R-3m SrZrN2(10-14) on P42/mnm MgF2(100) by r2SCAN+rVV10 with HSE06 band edges -> ΔE_v (SrZrN2 relative to MgF2) 6.91 eV, ΔE_c (SrZrN2 relative to MgF2) -1.57 eV
P4/nmm NdOCl(001) on F-43m GaAs(100) by r2SCAN+rVV10 with HSE06 band edges (remark: 4f levels left out) -> ΔE_v (NdOCl relative to GaAs) -3.22 eV, ΔE_c (NdOCl relative to GaAs) 1.41 eV
Lu2Sn2O7(110)/tetragonal ZrO2(100) heterointerface by r2SCAN+rVV10 with HSE06 band edges -> ΔE_v (Lu2Sn2O7 relative to ZrO2) -0.0473 eV, ΔE_c (Lu2Sn2O7 relative to ZrO2) -1.29 eV
RbBr(110)/Ge(110) heterointerface, lattice match 2 by r2SCAN+rVV10 with HSE06 band edges -> ΔE_v (RbBr relative to Ge) -3.70 eV, ΔE_c (RbBr relative to Ge) 0.986 eV
SrY2O4(100)/Li2CeN2(0001) heterointerface by r2SCAN+rVV10 with HSE06 band edges -> ΔE_v (SrY2O4 relative to Li2CeN2) -2.38 eV, ΔE_c (SrY2O4 relative to Li2CeN2) 0.239 eV
rhombohedral MoS2(0001)/CaPtO3(010) heterointerface by r2SCAN+rVV10 with HSE06 band edges -> ΔE_v (MoS2 relative to CaPtO3) -0.0685 eV, ΔE_c (MoS2 relative to CaPtO3) -1.77 eV
Cu2CdGeTe4(110)/KPrTe2(10-11) heterointerface by r2SCAN+rVV10 with HSE06 band edges (remark: 4f levels left out) -> ΔE_v (Cu2CdGeTe4 relative to KPrTe2) 0.625 eV, ΔE_c (Cu2CdGeTe4 relative to KPrTe2) -0.451 eV
Cmc21 Si2N2O(110) on R-3c GaF3(01-12) by r2SCAN+rVV10 with HSE06 band edges -> ΔE_v (Si2N2O relative to GaF3) 3.29 eV, ΔE_c (Si2N2O relative to GaF3) 2.18 eV
SnSe2(0001)/SrTiN2(001) heterointerface by r2SCAN+rVV10 with HSE06 band edges -> ΔE_v (SnSe2 relative to SrTiN2) -0.624 eV, ΔE_c (SnSe2 relative to SrTiN2) -1.27 eV
In2Se3(10-10)/La2O2Te(101) heterointerface by r2SCAN+rVV10 with HSE06 band edges -> ΔE_v (In2Se3 relative to La2O2Te) -1.07 eV, ΔE_c (In2Se3 relative to La2O2Te) -1.83 eV
CsBr(110)/InGaSb2(112) [zincblende (110)] heterointerface by r2SCAN+rVV10 with HSE06 band edges -> ΔE_v (CsBr relative to InGaSb2) -3.22 eV, ΔE_c (CsBr relative to InGaSb2) 2.23 eV
Mg3Sb2(0001)/YOF(01-12) heterointerface, lattice match 2 by r2SCAN+rVV10 with HSE06 band edges -> ΔE_v (Mg3Sb2 relative to YOF) 4.53 eV, ΔE_c (Mg3Sb2 relative to YOF) -1.61 eV